Calculated properties

formula, space group, system, method, remark, result
amorphous SiO2 surface bearing 4.1 OH groups per nm², -, "tricarbonyl(trimethylenemethane)ruthenium adsorbed on a full inhibitor layer of acetic acid (bound by AcOH + OH* → C2H3O2* + H2O; 3.4 per nm²), less one molecule per cell,, 1.45 nm² supercell", transition-state theory on ωB97M-V//r2SCAN+rVV10, not checked against measurements; one patch of a glass that a learned potential made; the slab has a lower form; with estimated vibrations, Arrhenius activation energy of molecular desorption at 250 °C 0.58 eV; base-10 logarithm of the rate constant for desorption of the intact molecule in s⁻¹ at 150 °C 10.6; base-10 logarithm of the rate constant for desorption of the intact molecule in s⁻¹ at 250 °C 12.0; base-10 logarithm of the rate constant for desorption of the intact molecule in s⁻¹ at 350 °C 12.9
Si2N2O, Cmc21, "B on Si's site next to interstitial H, charge +1, spin 1/2, about C1 symmetry, nucleus: N with 1 B at 1.64 Å and 2 Si at 1.80 to 1.82 Å, with the most spin", HSE06, -, l = 1 component of the spin population in the atom's PAW sphere 0.503 electrons
Rh(111) (clean surface), -, "C atom (in CO; bonded to O, and to 3 Rh of the surface) of the adsorbed product of the step CoCp(CO)2 → Co(C5H5)(CO)* + CO*, θ = 1.01 nm⁻²", PBEsol ΔSCF on r2SCAN+rVV10 geometries, not checked against measurements; the product may have lower forms, "shift in carbon 1s binding energy from that of carbon bonded to oxygen and cobalt in dicarbonyl(cyclopentadienyl)cobalt vapour, once the work function of the surface without the adsorbate is added -2.15 eV"
N diffusion into the stepped Mo(321) surface, -, "1.8 N/nm², most stable site at depth ≤ 2.15 Å → most stable site at 2.15–4.3 Å depth", RPBE on rescaled rev-vdW-DF2 geometries, -, "energy barrier for the entire pathway, neglecting zero-point vibrational energy 1.19 eV"